Computed values

formula  system  method  remark  energetically favored charge state with E_F at the top of the valence band of monolayer WSe2 [e]  energetically favored charge state for a Fermi energy at the bottom of the conduction band of single-layer WSe2 [e]
hydrogen interstitial (H_i) in the vicinity of the monolayer WSe2/a-HfO2 interface  distance to interface 1 = 4.0 Å, in a-HfO2, CN(O) = 1 at q = +1, CN(Hf) = 2 at q = -1  HISS  one site in one model; shallow levels aren't counted  1  -1